DFT (r2SCAN) run on Al₃B₂Fe₄ (space group #123), Pt_Fe defect (14-fold site), substituted fraction x = 1/16 finished: density of states within about 0.4 eV of the Fermi energy = 0.293 states/eV per atom
DFT (r2SCAN) run on CdS₅SeZn₅ (space group #8), neutral V_S defect (site 5 of 5), 36-atom supercell, referenced to the pure elements finished: formation enthalpy = 3.69 eV
DFT (r2SCAN) run on AgSnSb (space group F-43m), (110) surface, 9.5 Å film finished: WF = 4.58 eV
PET-MAD-S 1.6 (machine-learned potential) run on AgAuBaMg (space group #160), neutral V_Mg defect, 32-atom supercell, referenced to the pure elements finished: formation enthalpy = 1.19 eV
HISS run on PbS2 (space group Pnnm), (100) surface, 10.8 Å film finished: computed min. direct gap = 1.401 eV
hybrid DFT (HSE06) run on Br₆K₂Os (space group #12) finished: magnetization M = 0.22 μB/atom
hybrid DFT (HSE06) run on V3Mo3B4 (space group C2), Cr substituting for V (6-fold site), 1 in 9 finished: density of states within about 0.4 eV of the Fermi energy = 0.339 states/eV per atom
DFT (r2SCAN) run on AlCu₃GaY₂ (space group #8) finished: computed Eg = 0.00 eV
DFT (LDA) run on Ca₂Ir₄NiP₃ (space group #115) finished: density of states within about 0.4 eV of the Fermi energy = 0.556 states/eV per atom
DFT (r2SCAN) run on Ag₅Au₆Sn, (010)-cut slab, thickness ≈ 9 Å, indexed as {11-20} in the underlying hexagonal cell finished: density of states within about 0.2 eV of the Fermi energy = 0.307 states/eV per atom
hybrid DFT (HSE06) run on Mg₂SeTe (space group #166), neutral V_Mg defect, 52 atoms per supercell finished: computed largest spacing between adjacent energy levels near the Fermi level = 1.181 eV, computed HOMO-LUMO energy gap ΔEHL = 0.000 eV
DFT (r2SCAN) run on (112̄0) CuInS₂ surface (space group #160), 3.9 Å thick film finished: IP = 5.60 eV; vs expt.: CuInS2 (I-42d): ionisation energy 5.05 eV
HSE03 run on (1 1 0) GaNiO₃ surface (space group #148), 8.0 Å thick film finished: computed Eg = 1.22 eV
r²SCAN+rVV10 run on Br₂CdO₂Sn₂ (space group #12) finished: reciprocal of the direction-averaged inverse hole effective mass = 1.052 m_0
SevenNet-0+D3(BJ) (machine-learned potential) run on BaTaRhO6 (space group P312) finished: c44 = 26.75 GPa, VRH Poisson's ratio = 0.363
SOGGA run on BiGd (space group #225) (remark: doubtful) finished: average Fermi velocity = 5.013 10⁵ m/s
HSEsol run on (1 0 0) FeNbNi₂ surface (space group #139), 9.0 Å thick film (remark: doubtful) finished: WF = 4.29 eV
r²SCAN+D3(BJ)-ATM run on C₅NbTa₂Ti₂ (space group #166), Mg_Ti defect, substituted fraction x = 1/8 finished: density of states within about 0.4 eV of the Fermi energy = 0.260 states/eV per atom
DFT (LDA) run on B₃CNi₈ (space group #89) (remark: doubtful: it includes the strain energy of another functional's geometry) finished: ΔHf = -0.17 eV per atom
DFT (r2SCAN) run on MoS₃SeV (space group #1), Ta_Mo defect (next to 4 S and 2 Se), substituted fraction x = 1/4 finished: density of states within about 0.4 eV of the Fermi energy = 0.393 states/eV per atom, spin polarization near EF = -25.47 %, M_tot per cell = 3.67 μ_B, maximum atom-resolved spin moment = 0.962 μ_B
rev-vdW-DF2 run on CaGe₂PtSi (space group #107), La_Ca defect, x_La = 20% finished: density of states within about 0.4 eV of the Fermi energy = 0.325 states/eV per atom
rVV10 run on MgPbBr4 (space group P2/m) finished: K0 = 20 GPa
DFT (r2SCAN) run on BiPSc₂ (space group #194), Sb_Bi defect, substituted fraction x = 1/8 finished: substitutional energy = -0.56 eV
SOGGA run on AsPdRh, (101̄0)-cut slab, roughly 11 angstroms thick, using the ordered phase's crystallographic axes, outermost palladium atoms replaced by platinum finished: WF = 5.02 eV
DFT (r2SCAN) run on C₃Ge₆Si₅ (space group #8), neutral V_Si defect (site 5 of 5), 28 atoms per supercell finished: average outward displacement of the defect's nearest neighbors = -0.513 Å, maximum host-atom displacement = 1.689 Å
r²SCAN+rVV10 run on Ge₃Ni₄SiTi₄ (space group #6) finished: density of states within about 0.4 eV of the Fermi energy = 0.479 states/eV per atom
SG4 run on PdPt₆Sn (space group #123) finished: density of states within about 0.4 eV of the Fermi energy = 0.992 states/eV per atom
DFT-PBEsol run on (0 1 0) Co₄Ga₃Hf₂ surface (space group #12), 8.6 Å thick film finished: density of states within about 0.2 eV of the Fermi energy = 0.626 states/eV per atom, maximum atom-resolved spin moment = 0.000 μ_B
hybrid DFT (HSE06) run on CoHfSi (space group #62), Bi_Co defect, substituted fraction x = 1/8 finished: substitutional energy = 3.67 eV
MS-B86bl run on Cd₃Pb₄SSe₄Te₂ (space group #8) (remark: doubtful: the gap is so narrow that the bands may be inverted) finished: reciprocal of the direction-averaged inverse hole effective mass = 0.206 m_0
DFT (r2SCAN) run on CGe₂Sn (space group #187), neutral V_Ge defect (next to 4 Ge), 32 atoms per supercell finished: average outward displacement of the defect's nearest neighbors = -0.269 Å, maximum host-atom displacement = 0.377 Å
DFT (LDA) run on (0 0 1) CaIn₄Ir surface (space group #51), 14.9 Å thick film finished: WF = 3.24 eV